First-principles data

Q: What does optB86b-vdW give for CdYNS (No. 166) (keeping the YZnNS lattice)?
A: The theoretical bandgap is 0.51 eV.